Calculated properties

With PET-MAD-S 1.6 (machine-learned potential), we obtain for Fr3K2AgSbP (space group R3m) an ω_max(Γ) of the simulation cell of 290.2 cm⁻¹ and a ΔH_mix relative to Fr3K2AgSb2 (R-3m) and Fr3K2AgP2 (R-3m) of -0.107 meV/atom. Calculations on Ir2Ni2Cu2AlGa5 (space group I4mm) with SevenNet-0 (machine-learned potential) (remark: doubtful: it relaxed to a cell whose proportions differ from the given one's by over 8%) yield an ω_max(Γ) of the simulation cell of 301.2 cm⁻¹ and a ΔH_mix relative to IrNiCuAl3 (P4mm) and IrNiCuGa3 (P4mm) of 16.71 meV/atom. Calculations on CsTaAs2O8 (space group C2/m) with SevenNet-l3i5 (machine-learned potential) yield an ω_max(Γ) of the simulation cell of 955.3 cm⁻¹. Calculations on Ba2GeO4 (space group P2_1/m) with rigid-ion Morse (force field) yield an ω_max(Γ) of the simulation cell of 864.5 cm⁻¹. Calculations on Sr2SnBiO6 (space group Fm-3m) with MACE-MPA-0 (machine-learned potential) yield an ω_max(Γ) of the simulation cell of 706.4 cm⁻¹. With PET-MAD-S 1.6 (machine-learned potential), we obtain for Cs4Pb2Cl4I3Br (space group Amm2) an ω_max(Γ) of the simulation cell of 260.9 cm⁻¹ and a ΔH_mix relative to Cs2PbCl2Br2 (I4/mmm) and Cs2PbCl2I2 (I4/mmm) of 1.248 meV/atom. Calculations on RbAlSe2 (space group Ama2) with PET-MAD-S 1.6 (machine-learned potential) yield an ω_max(Γ) of the simulation cell of 456.1 cm⁻¹. With PET-MAD-S 1.6 (machine-learned potential), we obtain for Pd2PtF9 (space group P321) an ω_max(Γ) of the simulation cell of 529.5 cm⁻¹. With r2SCAN meta-GGA, we obtain for MnFeCo4Ni4 (space group Pmm2) (remark: doubtful) an ω_max(Γ) of the simulation cell of 295.2 cm⁻¹ and a ΔH_mix relative to MnFe5Ni4 (Pmmm) and MnCo5Ni4 (Pmmm) of 18.42 meV/atom. Calculations on CsRbInBr5 (space group Pmmm) with DFT (PBEsol) yield an ω_max(Γ) of the simulation cell of 194.5 cm⁻¹.